Calculations on CaZn₁₀Al₂ (Fmmm) with DFT-r2SCAN yield an energy of formation of -0.14 eV per atom. With DFT-r2SCAN, we obtain for Ag5BiS4 (Pmmn) a band centre from the valence band top (filled shells, S 3p) of -3.36 eV. Calculations on WAlB4 (Immm) with DFT-r2SCAN yield an absorption of a small sphere in water (400 to 700 nm) of 15 μm²/μm³ and an absorption of a small sphere in water (700 to 1350 nm) of 7.6 μm²/μm³. Calculations on Ba2NpSe4 (Pbam) with r²SCAN+rVV10 yield an effective density of valence states at 300 K of 9e+19 per cm³, a distance to the next valence band of its spin of 0.00 eV and a distance to the valence top of the other spin of 0.27 eV. Calculations on W₅Al (Cmmm) with DFT-r2SCAN yield a permittivity at 633 nm (ε1) of 8.3 and a permittivity at 633 nm (ε2) of 35. With r²SCAN+rVV10, we obtain for Rb₂Sb₄S₇ (P2₁/c) an elastic constant (C46) of 4.0 GPa. With r²SCAN+rVV10, we obtain for Rb₃LaPu₂Te₆ (C2/m) a mean electron mass of 28.00 electron masses. With DFT-r2SCAN, we obtain for CaCuSi (Imm2) a shear modulus of 49.8 GPa, a Young's modulus of 122 GPa, a Poisson ratio of 0.23, a density of 4.00 g/cm³, a hydrostatic bulk modulus of 73.2 GPa and a universal anisotropy index of 0.37. Calculations on L12 ScRh₃ with DFT-r2SCAN yield an absorption of a small sphere in water (400 to 700 nm) of 15 μm²/μm³ and an absorption of a small sphere in water (700 to 1350 nm) of 1.9 μm²/μm³. With DFT-r2SCAN, we obtain for ordered In₃.₇₅Ga₀.₂₅Sn (P4/mmm) a plasma frequency of 8.41 eV, a rms Fermi velocity of 12.5 ×10⁵ m/s, a resistivity times mean free path of 9.30 ×10⁻¹⁶ Ω m², a lowest plasma frequency of 8.14 eV, a highest plasma frequency of 8.54 eV and a resistivity times mean free path along best axis of 8.87 ×10⁻¹⁶ Ω m². With DFT-r2SCAN, we obtain for Ba2OsOF6 (Cc) an energy of formation of -3.17 eV per atom. Calculations on BSeF (Pm) with r²SCAN+rVV10 yield a mean Bader charge (B) of 1.41 e, a mean Bader charge (Se) of -0.54 e and a mean Bader charge (F) of -0.87 e.